DFT results

[DFT (PBEsol)] WNb2CN2 in Amm2, (0 1 0) facet, 4.4 Å thick: mean distance to the nearest neighbour = 2.091 Å, distance between the film's outermost nuclei = 2.845 Å, shortest distance between two atoms = 2.019 Å